α-cristobalite SiO$_{2}$(101) with OSiMe3 and OH coverages of 2.4 and 2.4 nm⁻², N atom (in a molecule with no bond to the surface; bonded to 3 H; accepting an H bond from O, donating an H bond to O) of intact adsorbed NH3, θ = 0.61 nm⁻² by r2SCAN ΔSCF on r2SCAN+rVV10 geometries (remark: not checked against measurements; one of several forms of this termination) -> N 1s BE shift from N with 3 bonded H neighbors in NH$_{3}$ vapor -1.06 eV, initial-state part of BE(N 1s) − BE(1s of N bonded to 3 H in NH$_{3}$ gas) 0.46 eV, N 1s final-state shift (screening part only) vs. N bonded to 3 H in NH$_{3}$(g) -1.52 eV
h-boron nitride, complex of a substitutional C impurity at the B site and a substitutional Be impurity at the B site, at the measured lattice, charge 0, atom: N with 1 C at 1.33 Å, 1 B at 1.46 Å and 1 Be at 1.59 Å, 1.3 Å from the defect by r2SCAN ΔSCF (remark: such values missed their lab check) -> ΔE$_{B}$(N 1s) relative to the perfect crystal 0.40 eV, initial-state term of ΔE$_{B}$(N 1s) (defective minus perfect crystal) 0.48 eV, final-state relaxation contribution to the N 1s BE shift from the perfect-lattice value -0.08 eV
MIM structure with a monoclinic HfO$_{2}$(010) dielectric and TiN(001) electrodes, N atom (bonded to 6 Ti at 2.08 to 2.20 Å; 3.0 Å from the defect's centre; 2.1 Å into the electrode from the electrode's outer plane) at an N vacancy (4.2 Å into the electrode from the electrode's outer plane) in a stack by r2SCAN ΔSCF (remark: atoms' shifts narrowly missed their lab check; one small model of the interface; the stack has a lower, rebuilt form) -> N 1s BE shift vs. the same atom without the defect 0.12 eV
amorphous Ta2O5 with 4.7 OH per nm², N atom (in C6H17HfN2O; bonded to 2 C and Hf; one of 2 alike) of the adsorbed product of the step O-Hf(NEtMe)3* + H2O → O-Hf(NEtMe)2(OH)* + HNEtMe (earlier: Hf(NEtMe)4 binds at O-H and loses NEtMe as HNEtMe), coverage 0.79 per nm² by r2SCAN ΔSCF on r2SCAN+rVV10 geometries (remark: not checked against measurements; one small patch, and a learned potential made the glass; the surface is metastable, as it has a lower form; the product may have lower forms) -> ΔBE(N 1s) relative to N bonded to 2 C and 1 Hf in Hf(NEtMe)4(g) -0.68 eV, ΔBE_initial-state(N 1s) vs. N bonded to 2 C and Hf in Hf(NEtMe)4(g) 0.05 eV, ΔBE_final-state(N 1s) relative to N bonded to 2 C and Hf in TEMAHf(g) -0.73 eV
epitaxial Al$_{0.25}$Ga$_{0.75}$N on GaN(0001) with no misfit strain relaxation, N atom (bonded to 4 Ga at 1.94 to 1.97 Å; 5.1 Å from the defect's centre; 1.0 Å into the Al0.25Ga0.75N from the interface at the Ga face (0001) of GaN) at an N vacancy (charge +1; 6.1 Å into the Al0.25Ga0.75N from the interface at the Ga face (0001) of GaN) in a stack by HSE06 ΔSCF (remark: atoms' shifts narrowly missed their lab check; one small model of the interface; the alloy is an ordered stand-in; includes this model's interface dipole) -> N 1s core-level shift (CLS) from the mean binding energy inside the GaN in the absence of the defect 0.36 eV
bare NiSi(010), in the setting Pnma, whose b is the shortest axis, N atom (bonded to 2 C and Si, and to Si of the surface) of intact adsorbed SiH3(NEt2), coverage 0.89 per nm² by PBEsol ΔSCF on r2SCAN+rVV10 geometries (remark: not checked against measurements; the thin slab distorts; the surface is metastable, as it has a lower form) -> core-level N 1s binding-energy shift (relative to N bonded to 2 C and Si in gaseous SiH3(NEt2), after adding the adsorbate-free surface's work function) 0.56 eV
amorphous Al$_{2}$O$_{3}$ surface at a coverage of 7.2 OH per nm², N atom (in C16H41N4Ta; bonded to H, 2 C and Ta; donating an H bond to O) of reacted Ta(NtBu)(NEt2)3 (turned into C16H41N4Ta (with H2 from the slab, on O)), θ = 0.45 nm⁻² by PBEsol ΔSCF on r2SCAN+rVV10 geometries (remark: not checked against measurements; one small patch, and a learned potential made the glass; the surface is metastable, as it has a lower form; other products may be lower) -> N 1s core-level shift relative to N bonded to 2 C and Ta in gas-phase Ta(NtBu)(NEt2)3 1.29 eV
hydroxylated rutile SnO2(110), with 4.7 terminal OH and 4.7 bridging OH per nm², N atom (in C2H8NOSn; bonded to H, 2 C and Sn; donating an H bond to O) of the adsorbed product of the step (O)2Sn(NMe2)2* + H2O → (O)2Sn(NMe2)(OH)* + HNMe2 (earlier: Sn(NMe2)4 binds at O-H and loses NMe2 as HNMe2, then the grafted group loses NMe2 as HNMe2 to another O-H), coverage 0.78 per nm² by HSE06 ΔSCF on r2SCAN+rVV10 geometries (remark: not checked against measurements; one NMe2 had taken a further hydrogen beforehand, which the equation doesn't show; the product may have lower forms) -> N 1s binding energy shift with respect to N bound to 2 C and one Sn in gas-phase TDMASn 2.28 eV